Computed values

non-crystalline Al2O3 with 7.2 surface OH groups per square nanometer, reaction [C2H3O2]* + MoOCl4 → Cl* + [C2H3O2]MoOCl3* at a full inhibitor layer of acetic acid (bound by AcOH + OH* → C2H3O2* + H2O; 5.4 per nm²), surface cell area 1.11 nm²
functional: HSE06-D3(BJ)//r2SCAN+rVV10
remark: not checked against measurements; an unconfirmed saddle; one patch of a glass that a learned potential made; other bonds change too; the reference layer relaxed to a lower form; the slab has a lower form
transition-state energy relative to the separated reactants: 1.12 eV
activation barrier relative to the adsorbed state: 2.12 eV

thermal ALD of Rh on Rh(111) from Rh(Me-amd)(CO)2, then CH3OH, doses: 10 Pa for 2 s then 100 Pa for 10 s, with 5 s purges, Me-amd: N,N'-dimethylacetamidinate
functional: a mean-field microkinetic model on r2SCAN+rVV10//rev-vdW-DF2 (worse than guessing on published processes)
remark: this model missed its lab check; the model has no sink for the precursor's carbon, so any that stays limits growth; the slab's lower magnetic state isn't used; no growth of Rh, with solid C favoured; that may be false, as this functional puts deposition too far uphill; not yet steady
net Rh deposition per ALD cycle at 100 °C: 0.0067 atoms/nm²